Computed values

Σ3 (112)[1-10] symmetric tilt grain boundary of CsCl-structured NiAl with substitutional S on Ni sites, 1.24 solute atoms per nm²
functional: DFT-r2SCAN
shortest S-Ni distance: 2.11 Å
shortest S-Al distance: 2.29 Å
Bader charge of the S solute: -1.59 e
expansion normal to the boundary, relative to the clean one: 0.07 Å